Computed values

We ran ωB97X-D3(BJ) on the gas-phase abstraction SiH3N(CH3)2 + O → SiH3N(CH2)(CH3) + OH and found that its C-H distance (reacting bond in the first reactant) is 1.11 Å, its C-H Mayer bond order (reacting bond in the first reactant) is 0.96 and its Hirshfeld charge on the C at the reaction site in the first reactant is -0.06 e.

When the gas-phase abstraction Pt(CH3COCHCOCH3)2 + CH3 → Pt(CH3C(O)CHC(CH2)O)(CH3COCHCOCH3) + CH4 (acac: acetylacetonate) is calculated with ωB97X-D3(BJ), the C-H distance (reacting bond in the first reactant) is 1.10 Å, the C-H Mayer bond order (reacting bond in the first reactant) is 0.96, the Hirshfeld charge on the Pt in the first reactant is 0.34 e and the Hirshfeld charge on the C at the reaction site in the first reactant is -0.11 e.